We ran r2SCAN+U on Mg14TiVO16 [P4/mmm] and found that its cell volume per atom is 9.5 A^3/atom. When FrLiSnF6 [P312] is calculated with r2SCAN meta-GGA, the average electron effective mass is 0.65 m₀. We ran HSE06 hybrid DFT on InGaAl2Cl8 [P-3m1] and found that its theoretical band-gap energy is 4.71 eV. When Ca3Au3Sn [C2/m] is calculated with r2SCAN meta-GGA, the total DOS at the Fermi energy calculated with SOC is 0.49 per eV per atom. When the 151Eu nuclear gamma resonance (NGR) spectrum of BaEuPBr [R3m] is calculated with r2SCAN+rVV10, the isomer shift (IS) at the Eu site relative to EuF3 is -10.5 mm/s, the nuclear quadrupole coupling constant of europium is 10.71 mm/s, the principal component of the electric field gradient at the europium site is 8.52 ×10²¹ V/m² and the europium electric field gradient (EFG) asymmetry parameter is 0.00. When Ti3NTe [Cmcm] is calculated with r2SCAN meta-GGA, the titanium 3d occupation number per atom is 2.9, the centre of gravity of the occupied Ti 3d states with respect to the Fermi energy is -2.10 eV, the nitrogen 2p occupation number per atom is 4.2, the centre of gravity of the occupied N 2p states with respect to the Fermi energy is -5.32 eV, the tellurium 5s occupation number per atom is 1.6 and the centre of gravity of the occupied Te 5s states with respect to the Fermi energy is -13.37 eV. We ran r2SCAN meta-GGA on Sc2TaRu5B2 [P4/mbm] and found that its C11 is 372 GPa, its C12 is 187 GPa, its C13 is 146 GPa, its C33 is 444 GPa, its C44 is 113 GPa and its C66 is 117 GPa. We ran r2SCAN meta-GGA on Zr [P63/mmc] and found that its optical dielectric constant (real part, 633 nm) is -3.6 and its imaginary part of the dielectric function at 633 nm is 19. When Li2BaGeTe3S [Cm] is calculated with r2SCAN+rVV10, the electron m* at 16° relative to the a axis is 0.30 m₀, the electron m* (∥ b) is 0.37 m₀ and the electron mass 16° off the ab-plane normal is 0.40 m₀. When DyAu2Al2 [P4/nmm] is calculated with r2SCAN meta-GGA, the bare Drude plasma energy is 5.60 eV, the unscreened plasma energy (minimum over polarisation directions) is 4.76 eV, the lowest volume plasmon energy E_p is 12.36 eV, the plasmonic quality factor −ε_1/ε_2 at 633 nm is 0.54, the solar-weighted absorptance of an optically thick sample is 37 % and the fraction of daylight transmitted by a 10-nm-thick film is 39 %. When PuMg2Bi2 [P-3m1] is calculated with r2SCAN+rVV10, the theoretical band-gap energy is 0.00 eV. When RbAcMo2O7 [P4/mmm] is calculated with r2SCAN+U shifted to the HSE06 gap, the refractive index extrapolated to infinite wavelength is 2.19, the high-frequency dielectric constant is 4.79, the index of refraction at 589 nm is 2.33, the optical anisotropy Δn in the long-wavelength limit is 0.028, the 589 nm birefringence is 0.045 and the lowest photon energy with direct absorption coefficient α_dir ≥ 1 μm⁻¹ is 2.30 eV. When Sc3Ni3Zn8 [Immm] is calculated with r2SCAN meta-GGA, the mean Bader effective charge Q_B of Sc is 1.57 e, the mean Bader effective charge Q_B of Ni is -0.55 e and the mean Bader effective charge Q_B of Zn is -0.38 e. When InSnAsSe [P3m1] is calculated with r2SCAN+rVV10, the K_0 is 30 GPa. When La2MgAlO6 [R-3] is calculated with HSE06 hybrid DFT, the theoretical energy gap for one spin direction is 6.34 eV. We ran r2SCAN+rVV10 on the 237Np nuclear gamma resonance (NGR) spectrum of Rb2Li2NpSe4 [C2/m] and found that its isomer shift (IS) at the Np site relative to NpAl2 is 0.00 mm/s. When TlBiSeS [R3m] is calculated with r2SCAN+rVV10, the NN Bi–S separation is 2.86 angstrom, the NN Bi–Se separation is 2.93 angstrom and the NN Tl–S separation is 3.14 angstrom. We ran r2SCAN+U on CrSb3(PO4)6 [R3] and found that its shear elastic modulus is 51.4 GPa, its elastic modulus (E) is 125 GPa, its lateral contraction ratio ν is 0.21, its ρ is 3.71 g/cm^3, its B is 72.4 GPa and its A^U is 0.52. When CaMg3In4 [P4/mmm] is calculated with r2SCAN meta-GGA, the Ca 3d partial density of states at the Fermi level per eV per Ca atom is 0.35, the In 5s partial density of states at the Fermi level per eV per In atom is 0.097 and the In 5p partial density of states at the Fermi level per eV per In atom is 0.39. When MgAg2Ga [P4/mmm] is calculated with r2SCAN meta-GGA, the hyperbolic window width is 0.00 eV and the mean imaginary part of the interband dielectric function from 800 to 2500 nm is 39. When In3ZrSe6 [P2_1/m] is calculated with r2SCAN+rVV10, the In 5s partial density of states at the Fermi level per eV per In atom is 0.050, the In 5p partial density of states at the Fermi level per eV per In atom is 0.057, the Zr 4d partial density of states at the Fermi level per eV per Zr atom is 0.10 and the Se 4p partial density of states at the Fermi level per eV per Se atom is 0.29. When CuAuS4 [P2/c] is calculated with r2SCAN meta-GGA, the C46 is -1.6 GPa. We ran r2SCAN+rVV10 on Rb4HI2Cl [P2/m] and found that its hole effective mass along the b axis is 4.2 m₀ and its m_h* (17° from c) is 27 m₀. When Sr3YB24 [Pmmm] is calculated with r2SCAN meta-GGA, the optical dielectric constant (real part, 633 nm) is 6.8 and the imaginary part of the dielectric function at 633 nm is 0.87.